Calculated properties

When IrTe$_5$ (010) [C2/m, monoclinic] (thickness t = 6.1 Å) is calculated with HSE, the work function is 4.9 eV. We ran HISS on the (10-11) surface of RaAs2O6 [P-31m] (10.4 Å film) and found that its ionization energy is 8.4 eV. We ran r²SCAN on Zn$_2$Hg$_4$Se$_3$Te$_2$S [Cm, monoclinic] and found that its mean distance from Te to its 4 nearest neighbours is 2.775 Å and its mean distance from S to its 4 nearest neighbours is 2.542 Å. We ran r²SCAN on the Fe$_{\mathrm{Cu}}$ defect (site 1 of 2) in In$_2$Cu$_2$PdPtZr$_2$ [P$\bar{4}$m2, tetragonal] (1-in-8 replacement) and found that its substitution energy is 0.6 eV. We ran r²SCAN+SOC on the Br$_{\mathrm{Te}}$ defect in stannite HgCu$_2$SiTe$_4$ (1-in-16 replacement) (remark: doubtful: it includes the strain energy of another functional's geometry) and found that its substitution energy is 0.5 eV. We ran GGA-PBEsol on VMg$_5$O$_6$ (010) [C2/m, monoclinic] (thickness t = 13.4 Å) and found that its largest spin moment on one atom is 2.272 μB. When the Pb$_{\mathrm{In}}$ defect (12-fold site) in In$_6$Rh$_5$ [Immm, orthorhombic] (8.33% Pb doping) is calculated with r²SCAN, the lattice constant a is 4.550 Å, the lattice constant b is 6.285 Å, the lattice constant c is 13.68 Å, the mean distance from the doped site to its 12 nearest neighbours is 3.003 Å and the change in volume per atom is 0.935 %. When AgRuZrSc (110) [P4mm, tetragonal] (thickness t = 4.5 Å) is calculated with HSEsol+SOC, the calculated band gap is 0.0 eV. We ran r²SCAN on Pb substituting for Mg in MgZr2In [P4/mmm] (1 in 8) and found that its lattice constant a is 4.441 Å, its lattice constant c is 4.456 Å, its mean distance from the doped site to its 12 nearest neighbours is 3.166 Å and its change in volume per atom is 0.608 %. When Pd2Pt3Te [C2/m] is calculated with PET-OMat-S (machine-learned potential), the bulk modulus is 172 GPa. When CuAuTiHf (110) [P4mm, tetragonal] (thickness t = 4.6 Å) is calculated with HSE, the work function is 4.3 eV. When the V$_{\mathrm{Ta}}^{0}$ defect (6-fold site) in Ta$_3$Ge$_2$ [P4/mbm, tetragonal] (Ge-rich limit, 30-atom supercell) is calculated with HSE (remark: doubtful: it includes the strain energy of another functional's geometry), the formation energy is 0.1 eV.